Computed values

At the HSE06 ΔSCF on r²SCAN+rVV10 geometries level, a C atom (in C2H7NOSb; bonded to 3 H and N; C-N 1.46 Å) of the adsorbed product of the step O-Sb(NMe2)2* + H2O → O-Sb(NMe2)(OH)* + HNMe2 (earlier: Sb(NMe2)3 binds at O-H and loses NMe2 as HNMe2) on (101) surface of α-cristobalite SiO2 with a single-silanol density of 4.9 nm⁻² (coverage 0.61 per nm²) (remark: not checked against measurements; the product may have lower forms; less sure, as electrons probably drifted into a level that the hole pulls down) shows a core-level C 1s binding-energy shift (relative to C bonded to 3 H and N in gaseous Sb(NMe2)3) of 0.52 eV.
At the HSE06 ΔSCF on r²SCAN+rVV10 geometries level, a C atom (bonded to 3 H and N; one of 2 alike) of intact adsorbed SiH3(NMe2) on amorphous HfO2 with 6.7 OH per nm² (coverage 0.84 per nm²) (remark: not checked against measurements; one small patch, and a learned potential made the glass) shows a core-level C 1s binding-energy shift (relative to C bonded to 3 H and N in gaseous SiH3(NMe2)) of -1.03 eV.
At the r²SCAN ΔSCF on r²SCAN+rVV10 geometries level, a C atom (bonded to H and 2 C, and to La of the surface) of intact adsorbed hexafluoroacetylacetone (enol) on clean (0001) surface of hexagonal La2O3 (coverage 0.83 per nm²) (remark: not checked against measurements; a little less sure, as it converged slowly) shows a C 1s core-electron binding energy shift (ΔCEBE) relative to C bonded to H and 2 C in the free Hhfac molecule of -2.86 eV and a final-state (screening) part of the C 1s shift (relative to C bonded to H and 2 C in gaseous Hhfac) of -1.44 eV.
According to PBEsol ΔSCF on r²SCAN+rVV10 geometries, a C atom (bonded to 3 H and C; one of 6 alike) of intact adsorbed SiH2(NHtBu)2 on hydroxylated m-ZrO2(-111) slab with 4.5 bridge-bonded OH per nm² of surface (coverage 0.75 per nm²) (remark: not checked against measurements; a bond of the surface opens) has a core-level C 1s binding-energy shift (relative to C bonded to 3 H and C in gaseous SiH2(NHtBu)2) of -0.84 eV.